Computed values

Compound  System  Theory  Remark  Nearest F–Al separation [Å]  r(F···F) to the closest other F in the layer [Å]
transition state for F diffusion into Al/Sc-terminated Al3Sc(111)  adsorbed fluorine at 10.3 atoms per nm² (9 per cell), only the most loosely bound atom going subsurface, between its most favorable sites on the surface and at most 2.15 Å below it  rev-vdW-DF2  the saddle leads to a state with another adatom moved  1.96  2.53